Calculated properties

With r2SCAN, we obtain for NbCo2Pd (space group P4/mmm) a ρλ figure of merit along the worst transport axis of 21.3 ×10⁻¹⁶ Ω m² and a current spin polarization of -31 %.

With r2SCAN, we obtain for La₂GeO₄Se (space group Pbcm, orthorhombic) a heat of formation of -2.87 eV/atom.